r2SCAN+rVV10 run on Heusler YbAu2In finished: electronic DOS in a window of about ±0.2 eV centered on the Fermi energy = 0.361 states/eV per atom, mean Fermi speed = 10.34 10⁵ m/s
HSEsol run on thiospinel CuV2S4, at 3 GPa finished: magnetization M = 0.4 Bohr magnetons per atom
WC run on C2 Pb1 Si2 Sn1 [Imm2, no. 44] finished: electronic DOS in a window of about ±0.2 eV centered on the Fermi energy = 0.277 states/eV per atom
r²SCAN run on Sr2ZrRuO6 [I4/m], +3.6% biaxial strain in the (001) plane finished: V/N = 14 Å³/atom